Simulation summary

rhombohedral Li2Ta4O11 (No. 167) | DD-r²SCANH with spin-orbit coupling | smallest vertical gap relative to the band gap E_g, both from DD-r2SCANH 0.24 eV